Calculated properties

- Ge6SnSi [Pm]: DFT-PBEsol calculated density 5.071 g/cc, average nearest-neighbor distance 2.463 Å, a-axis lattice constant 6.689 Å, b-axis length 4.050 Å, c-axis length 7.041 Å, β (conventional cell) 90.01 deg
- ordered Si0.5Ge0.5 [Cmc2_1]: DFT-PBE calculated density 3.787 g/cc, average nearest-neighbor distance 2.425 Å, mean bond length at the Ge site for 4-fold coordination 2.430 Å, mean bond length at the Si site for 4-fold coordination 2.430 Å